formula; system; theory; remark; result
a-In-Zn-O (cation ratio In:Zn = 1:5); "O atom (bonded to 1 In and 3 Zn; 3.86 Å from the defect) at an O vacancy holding two H (charge +2; as one H on metal and a hydroxyl; the missing O was bonded to 2 In and 2 Zn; nearest metals Zn at 1.9 Å, Zn at 1.9 Å, In at 2.6 Å, In at 2.9 Å and Zn at 3.3 Å)"; LAK on r2SCAN geometries; "such values missed their lab check; a learned potential made the glass"; ¹⁷O quadrupolar coupling constant C_Q 1.65 MHz
a-Ga-Zn-O (cation ratio Ga:Zn = 1:1); "O atom (bonded to 2 Ga and 2 Zn; 3.83 Å from the defect) at an O vacancy with one H 2.4 Å away (charge -1; as H on metal; the missing O was bonded to 1 Ga and 2 Zn; the metals nearest to the vacant site are Ga at 1.4 Å, Zn at 1.6 Å, Zn at 1.7 Å, Ga at 3.3 Å and Ga at 3.4 Å)"; r2SCAN meta-GGA; "such values missed their lab check; a learned potential made the glass; metals trap two of the electrons"; "¹⁷O quadrupolar coupling constant C_Q -2.63 MHz; asymmetry ηQ of the quadrupole coupling tensor 0.68"
a-In-Zn-O (cation ratio In:Zn = 2:1); O atom (bonded to 3 In at 2.07 to 2.08 Å), defect-free quenched configuration #5; r2SCAN with semicore states; "such values missed their lab check; a learned potential made the glass"; ¹⁷O quadrupolar coupling constant C_Q 3.49 MHz
a-In–Ga–Zn–O with cation ratio In:Ga:Zn = 2:3:1; O atom (bonded to 1 Ga and 2 Zn at 1.83 to 1.93 Å), defect-free quenched configuration #4; LAK on r2SCAN geometries; "such values missed their lab check; a learned potential made the glass"; ¹⁷O quadrupolar coupling constant C_Q 4.90 MHz
amorphous In-Ga-Zn oxide (In:Ga:Zn = 3:1:1); "O atom (bonded to 2 In, 1 Ga and 1 Zn; 2.55 Å from the defect) at an O vacancy with one H 2.9 Å away (charge -1; as H on metal; the missing O was bonded to 2 In, 1 Ga and 1 Zn; the metals nearest to the vacant site are Ga at 1.4 Å, In at 2.0 Å, In at 2.2 Å, Zn at 2.4 Å and Ga at 3.2 Å)"; HSE06 on r2SCAN geometries; "such values missed their lab check; a learned potential made the glass; the structure isn't a minimum in HSE06; it may ionize in a larger cell; metals trap two of the electrons, and in HSE06 such forms are almost never as stable as charge +1"; ¹⁷O quadrupolar coupling constant C_Q 2.44 MHz
a-In–Ga–Zn–O with cation ratio In:Ga:Zn = 5:1:3; "O atom (bonded to 4 In; 3.62 Å from the defect) at interstitial H (charge +1; as a hydroxyl; nearest metals Zn at 2.6 Å, In at 2.6 Å, In at 2.7 Å, In at 2.7 Å and In at 2.8 Å)"; HSE06 on r2SCAN geometries; "such values missed their lab check; a learned potential made the glass"; ¹⁷O quadrupolar coupling constant C_Q 3.81 MHz
a-In-Ga-O (cation ratio In:Ga = 2:1); "O atom (bonded to 4 In; 2.99 Å from the defect) at an O vacancy (charge +2; the missing O was bonded to 2 In and 1 Ga; nearest metals Ga at 1.9 Å, In at 2.5 Å, In at 2.8 Å, In at 3.2 Å and In at 3.6 Å)"; HSE06 on r2SCAN geometries; "such values missed their lab check; a learned potential made the glass; includes a lasting rearrangement of the glass"; ¹⁷O quadrupolar coupling constant C_Q -1.76 MHz
a-Ga-Zn-O (cation ratio Ga:Zn = 2:1); "O atom (of a hydroxyl; neighbours Ga at 2.03 Å (which has 5 O), Ga at 2.04 Å (5 O), Zn at 2.11 Å (4 O); H at 0.975 Å; 0.97 Å from the defect) at an O vacancy holding two H (charge +2; as one H on metal and a hydroxyl; the missing O was bonded to 2 Ga and 1 Zn; nearest metals Zn at 1.7 Å, Ga at 1.8 Å, Ga at 3.1 Å, Ga at 3.3 Å and Ga at 3.3 Å)"; LAK on r2SCAN geometries; "such values missed their lab check; a learned potential made the glass; includes a lasting rearrangement of the glass"; "¹⁷O quadrupolar coupling constant C_Q -5.15 MHz; asymmetry ηQ of the quadrupole coupling tensor 0.43"
a-In–Ga–Zn–O with cation ratio In:Ga:Zn = 1:1:2; "O atom (bonded to 1 In, 1 Ga and 1 Zn; to 1 In, 1 Ga and 2 Zn without the defect; 1.73 Å from the defect) at an O vacancy (charge 0; the missing O was bonded to 1 In and 2 Zn; nearest metals Zn at 1.9 Å, Zn at 2.0 Å, Ga at 2.7 Å, In at 2.7 Å and Zn at 3.5 Å)"; r2SCAN meta-GGA; "such values missed their lab check; a learned potential made the glass; the sign means little, as η is near 1"; "¹⁷O quadrupolar coupling constant C_Q -3.18 MHz; asymmetry ηQ of the quadrupole coupling tensor 0.95"
a-Ga-Zn-O (cation ratio Ga:Zn = 1:5); "O atom (neighbours Ga at 1.92 Å (which has 4 O), Zn at 1.97 Å (4 O), Zn at 2.05 Å (4 O), Zn at 2.13 Å (3 O); 2.51 Å from the defect) at an O vacancy holding one H (charge -1; as H on metal; the missing O was bonded to 1 Ga and 3 Zn; nearest metals Ga at 1.6 Å, Zn at 1.8 Å, Zn at 2.1 Å, Zn at 2.7 Å and Ga at 3.2 Å)"; HSE06 on r2SCAN geometries; "such values missed their lab check; a learned potential made the glass; metals trap two of the electrons, and in HSE06 such forms are almost never as stable as charge +1"; "¹⁷O quadrupolar coupling constant C_Q -2.63 MHz; asymmetry ηQ of the quadrupole coupling tensor 0.52"
a-In–Ga–Zn–O with cation ratio In:Ga:Zn = 4:1:1; "O atom (bonded to 4 In; 3.65 Å from the defect) at interstitial H (charge -1; as a hydroxyl; nearest metals Zn at 2.5 Å, In at 2.5 Å, In at 2.7 Å, In at 2.8 Å and In at 3.0 Å)"; r2SCAN meta-GGA; "such values missed their lab check; a learned potential made the glass; metals trap two of the electrons, and in HSE06 such forms are almost never as stable as charge +1; includes a lasting rearrangement of the glass; the sign means little, as η is near 1"; "¹⁷O quadrupolar coupling constant C_Q 0.98 MHz; asymmetry ηQ of the quadrupole coupling tensor 0.91"
a-In–Ga–Zn–O with cation ratio In:Ga:Zn = 1:4:1; "O atom (bonded to 1 In, 1 Ga and 1 Zn; 3.59 Å from the defect) at an O vacancy holding one H (charge -1; as H on metal; the missing O was bonded to 1 In, 1 Ga and 1 Zn; nearest metals Ga at 1.5 Å, In at 1.8 Å, Zn at 2.3 Å, In at 3.4 Å and Ga at 3.6 Å)"; HSE06 on r2SCAN geometries; "such values missed their lab check; a learned potential made the glass; metals trap two of the electrons, and in HSE06 such forms are almost never as stable as charge +1"; ¹⁷O quadrupolar coupling constant C_Q 5.20 MHz
amorphous In-Ga-Zn oxide (In:Ga:Zn = 1:3:6); "O atom (neighbours Ga at 1.93 Å (which has 3 O), Zn at 1.98 Å (4 O), Zn at 2.02 Å (4 O), Zn at 2.05 Å (4 O); 3.9 Å from the defect) at an O vacancy holding one H (charge -1; as H on metal; the missing O was bonded to 1 Ga and 3 Zn; nearest metals Ga at 1.8 Å, Zn at 2.0 Å, Zn at 2.0 Å, Zn at 2.6 Å and In at 3.3 Å)"; r2SCAN meta-GGA; "such values missed their lab check; a learned potential made the glass; it may ionize in a larger cell; metals trap two of the electrons, and in HSE06 such forms are almost never as stable as charge +1"; "¹⁷O quadrupolar coupling constant C_Q 1.66 MHz; asymmetry ηQ of the quadrupole coupling tensor 0.59"
a-In-Ga-O (cation ratio In:Ga = 1:1); "O atom (bonded to 1 In and 2 Ga; 1.90 Å from the defect) at interstitial H (charge +1; as a hydroxyl; nearest metals Ga at 2.4 Å, Ga at 2.5 Å, Ga at 2.5 Å, Ga at 2.6 Å and In at 3.2 Å)"; r2SCAN meta-GGA; "such values missed their lab check; a learned potential made the glass"; "¹⁷O quadrupolar coupling constant C_Q 4.37 MHz; asymmetry ηQ of the quadrupole coupling tensor 0.44"
a-Ga-Zn-O (cation ratio Ga:Zn = 5:1); "O atom (bonded to 3 Ga; 3.76 Å from the defect) at interstitial H (charge +1; as a hydroxyl; nearest metals Ga at 2.3 Å, Ga at 2.4 Å, Ga at 2.6 Å, Zn at 2.6 Å and Ga at 3.1 Å)"; LAK on r2SCAN geometries; "such values missed their lab check; a learned potential made the glass"; ¹⁷O quadrupolar coupling constant C_Q 5.19 MHz
a-In–Ga–Zn–O with cation ratio In:Ga:Zn = 5:1:6; O atom (bonded to 2 In, 1 Ga and 1 Zn at 1.95 to 2.27 Å), defect-free quenched configuration #6; LAK on r2SCAN geometries; "such values missed their lab check; a learned potential made the glass; the sign means little, as η is near 1"; ¹⁷O quadrupolar coupling constant C_Q 2.15 MHz
amorphous form of InGaZnO4; "O atom (bonded to 2 In and 2 Ga; 2.78 Å from the defect) at an O vacancy (charge +2; the missing O was bonded to 2 Ga and 1 Zn; nearest metals Zn at 2.1 Å, Ga at 2.4 Å, Zn at 2.9 Å, Ga at 2.9 Å and In at 3.1 Å)"; r2SCAN meta-GGA; "such values missed their lab check; a learned potential made the glass; the sign means little, as η is near 1"; "¹⁷O quadrupolar coupling constant C_Q -3.52 MHz; asymmetry ηQ of the quadrupole coupling tensor 0.91"
amorphous In-Ga-Zn oxide (In:Ga:Zn = 10:1:1); O atom (bonded to 3 In at 2.07 to 2.10 Å), defect-free, quenched sample 5; r2SCAN with semicore states; "such values missed their lab check; a learned potential made the glass"; ¹⁷O quadrupolar coupling constant C_Q 5.54 MHz
a-In–Ga–Zn–O with cation ratio In:Ga:Zn = 2:1:3; "O atom (bonded to 3 In and 1 Zn; 3.41 Å from the defect) at an O vacancy holding one H (charge +1; as H on metal; the missing O was bonded to 2 In and 2 Zn; nearest metals Zn at 2.0 Å, In at 2.3 Å, In at 2.3 Å, Zn at 3.0 Å and Zn at 3.1 Å)"; r2SCAN meta-GGA; "such values missed their lab check; a learned potential made the glass"; "¹⁷O quadrupolar coupling constant C_Q 2.17 MHz; asymmetry ηQ of the quadrupole coupling tensor 0.77"
a-In–Ga–Zn–O with cation ratio In:Ga:Zn = 1:3:2; "O atom (bonded to 1 In, 1 Ga and 1 Zn; 3.35 Å from the defect) at interstitial H (charge -1; as H on metal; nearest metals Ga at 1.8 Å, In at 1.9 Å, Ga at 3.1 Å, Ga at 3.3 Å and Ga at 3.3 Å)"; HSE06 on r2SCAN geometries; "such values missed their lab check; a learned potential made the glass; usually not the lowest form at this charge; includes a lasting rearrangement of the glass"; ¹⁷O quadrupolar coupling constant C_Q 4.96 MHz
amorphous In-Ga-Zn oxide (In:Ga:Zn = 1:2:1); O atom (bonded to 1 In, 2 Ga and 1 Zn at 1.90 to 2.23 Å), defect-free, quenched sample 5; r2SCAN with semicore states; "such values missed their lab check; a learned potential made the glass"; ¹⁷O quadrupolar coupling constant C_Q 2.37 MHz
a-In–Ga–Zn–O with cation ratio In:Ga:Zn = 3:2:1; "O atom (bonded to 4 In; 3.54 Å from the defect) at interstitial H (charge +1; as a hydroxyl; nearest metals Ga at 2.5 Å, In at 2.7 Å, Zn at 2.8 Å, Ga at 3.1 Å and In at 3.1 Å)"; LAK on r2SCAN geometries; "such values missed their lab check; a learned potential made the glass; includes a lasting rearrangement of the glass"; ¹⁷O quadrupolar coupling constant C_Q -2.89 MHz
a-In-Ga-O (cation ratio In:Ga = 1:2); "O atom (bonded to 3 In and 1 Ga; 3.88 Å from the defect) at interstitial H (charge -1; as a hydroxyl; nearest metals Ga at 2.4 Å, Ga at 2.6 Å, In at 2.7 Å, Ga at 2.9 Å and In at 2.9 Å)"; HSE06 on r2SCAN geometries; "such values missed their lab check; a learned potential made the glass; metals trap two of the electrons, and in HSE06 such forms are almost never as stable as charge +1; includes a lasting rearrangement of the glass"; ¹⁷O quadrupolar coupling constant C_Q -1.96 MHz
a-In-Zn-O (cation ratio In:Zn = 1:2); "O atom (bonded to 1 In and 3 Zn; 2.96 Å from the defect) at an O vacancy with one H 2.6 Å away (charge -1; as H on metal; the missing O was bonded to 2 In and 1 Zn; the metals nearest to the vacant site are Zn at 1.7 Å, In at 1.7 Å, In at 1.9 Å, In at 3.2 Å and Zn at 3.7 Å)"; HSE06 on r2SCAN geometries; "such values missed their lab check; a learned potential made the glass; metals trap two of the electrons, and in HSE06 such forms are almost never as stable as charge +1"; ¹⁷O quadrupolar coupling constant C_Q -2.72 MHz
amorphous form of Ga2O3; O atom (bonded to 3 Ga at 1.79 to 1.97 Å), defect-free quenched configuration #8; LAK on r2SCAN geometries; "such values missed their lab check; a learned potential made the glass"; ¹⁷O quadrupolar coupling constant C_Q 2.84 MHz
amorphous In-Zn oxide (In:Zn = 5:1); "O atom (of a hydroxyl; neighbours In at 2.22 Å (which has 6 O), In at 2.29 Å (5 O), In at 2.40 Å (6 O); H at 0.972 Å; 0.97 Å from the defect) at interstitial H (charge -1; as a hydroxyl; nearest metals Zn at 2.6 Å, In at 2.6 Å, In at 2.7 Å, In at 2.8 Å and In at 2.8 Å)"; LAK on r2SCAN geometries; "such values missed their lab check; a learned potential made the glass; it may ionize in a larger cell; metals trap two of the electrons, and in HSE06 such forms are almost never as stable as charge +1; includes a lasting rearrangement of the glass"; "¹⁷O quadrupolar coupling constant C_Q -6.61 MHz; asymmetry ηQ of the quadrupole coupling tensor 0.15"
a-In–Ga–Zn–O with cation ratio In:Ga:Zn = 2:1:1; O atom (bonded to 2 In and 2 Zn at 1.99 to 2.23 Å), defect-free quenched configuration #8; r2SCAN with semicore states; "such values missed their lab check; a learned potential made the glass; the sign means little, as η is near 1"; ¹⁷O quadrupolar coupling constant C_Q -1.65 MHz
a-In-Ga-O (cation ratio In:Ga = 1:5); O atom (bonded to 4 Ga at 1.84 to 2.21 Å), defect-free quenched configuration #8; r2SCAN with semicore states; "such values missed their lab check; a learned potential made the glass"; ¹⁷O quadrupolar coupling constant C_Q -2.14 MHz
a-In-Zn-O (cation ratio In:Zn = 1:1); "O atom (bonded to 4 In; 3.30 Å from the defect) at an O vacancy (charge 0; the missing O was bonded to 3 In and 1 Zn; nearest metals Zn at 1.6 Å, In at 2.0 Å, In at 2.0 Å, In at 2.9 Å and In at 3.1 Å)"; LAK on r2SCAN geometries; "such values missed their lab check; a learned potential made the glass"; ¹⁷O quadrupolar coupling constant C_Q -3.07 MHz
a-In-Zn-O (cation ratio In:Zn = 1:3); "O atom (bonded to 1 In and 3 Zn; 3.58 Å from the defect) at an O vacancy with one H 3.4 Å away (charge -1; as H on metal; the missing O was bonded to 3 In and 1 Zn; the metals nearest to the vacant site are In at 1.7 Å, Zn at 2.0 Å, Zn at 2.2 Å, Zn at 2.7 Å and Zn at 3.0 Å)"; LAK on r2SCAN geometries; "such values missed their lab check; a learned potential made the glass; it may ionize in a larger cell; metals trap two of the electrons, and in HSE06 such forms are almost never as stable as charge +1; the sign means little, as η is near 1"; ¹⁷O quadrupolar coupling constant C_Q -3.89 MHz
a-In–Ga–Zn–O with cation ratio In:Ga:Zn = 1:1:4; "O atom (bonded to 1 Ga and 3 Zn; to 2 Ga and 2 Zn without the defect; 2.33 Å from the defect) at an O vacancy (charge +2; the missing O was bonded to 4 Zn; nearest metals Zn at 1.9 Å, Zn at 2.0 Å, Zn at 2.2 Å, Zn at 2.5 Å and Zn at 3.4 Å)"; r2SCAN meta-GGA; "such values missed their lab check; a learned potential made the glass; includes a lasting rearrangement of the glass"; "¹⁷O quadrupolar coupling constant C_Q -3.94 MHz; asymmetry ηQ of the quadrupole coupling tensor 0.60"